Simulation summary

PBE predicts that tetragonal ordered Sn0.5Si0.5O2 [I41md, no. 109] (remark: doubtful: the cell and its end members may not have kept one structure) has a ΔH_mix relative to SnO2 (P42/mnm) and SiO2 (P42/mnm) of 133.2 meV per atom.